Computed values

InGaSb₂ (100) [zincblende (110)]/LaYO₃ (001) junction
functional: r2SCAN+rVV10
work of separation per unit area: 1.29 J/m^2
shortest interfacial contact distance: 1.92 Å
interface dipole Δ: 1.62 eV